Calculated properties

PBEsol ΔSCF on r2SCAN+rVV10 geometries run on bare, distorted (100) surface of cubic TaN, surface Ta atom (bonded to 5 N, and to Cl and Mo of the adsorbate; 0.5 Å below the adsorbate-free surface's top heavy atom; one of 2 alike) beside reacted MoOCl4 (split into Cl4Mo (on N and Ta) and O (on Ta)), θ = 0.65 nm⁻² (remark: its lab check passed, but had no case like this; the thin slab distorts; the surface is metastable, as it has a lower form; the slab is probably too thin, so it may be 0.4 eV off; other products may be lower) finished: ΔBE(Ta 4f7/2) vs. the substrate peak = 0.00 eV
r2SCAN ΔSCF on r2SCAN+rVV10 geometries run on am-Ta2O5 with a surface OH concentration of 4.7 per nm², Ta atom (in Cl4Ta; bonded to 4 Cl, and to O of the surface) of the adsorbed product of the step O-H* + TaCl5 → O-TaCl4* + HCl, θ = 0.79 nm⁻² (remark: its lab check passed, but had no case like this; one small patch, and a learned potential made the glass; the surface is metastable, as it has a lower form; the product may have lower forms; less sure for a transition metal in a compound) finished: ΔBE(Ta 4f7/2) vs. the substrate peak = 0.31 eV, Ta 4f7/2 XPS shift due to initial-state effects, measured from the substrate's own peak = 0.12 eV, Ta 4f7/2 XPS shift due to final-state effects, measured from the substrate's own peak = 0.19 eV
HSE06 ΔSCF on r2SCAN+rVV10 geometries run on hydroxylated monoclinic ZrO2(-111) surface (4.5 bridging OH/nm²), Ta atom (bonded to 5 Cl, and to O of the surface) of intact adsorbed TaCl5, θ = 0.75 nm⁻² (remark: not checked against measurements; a bond of the surface opens; less sure for a transition metal in a compound) finished: E_B(Ta 4f7/2) − E_B(Ta 4f7/2 of Ta bonded to 5 Cl in gas-phase TaCl5) = -2.52 eV